Compound  System  Theory  Remark  Result
single-silanol-terminated (101) surface of α-cristobalite SiO₂ with a hydroxyl density of 4.9 nm⁻²  etch step (*O)3Si(CH3) + H2O(g) → (*O)3Si(OH) + CH4(g) (H2O replacing CH3), cell area 1.63 nm²  HSE06-D3(BJ)//r2SCAN+rVV10 with a CCSD(T) cluster correction  not checked against measurements  pre-reaction adsorption energy (negative = favorable) -0.70 eV; ΣE(isolated products) − ΣE(isolated reactants) -1.15 eV; ΔE (separated reactants → adsorbed products) -1.32 eV; E_des of the gaseous product 0.17 eV
H_i in a melt-quenched a-InGaZnO₄ model, dT/dt = -270 K/ps during the quench  simulation cell of 168 atoms, sample ID 4  HSE06 hybrid DFT  a learned potential made the glass; not checked against measurements; the RPA puts such levels lower in energy  +1/-1 charge-state transition level measured downward from the CBM (each charge at its preferred site, non-hydride configurations excluded at -1) -0.74 eV; depth of the thermodynamic transition level ε(+1/-1) below the CBM, using the most stable site for each charge -0.31 eV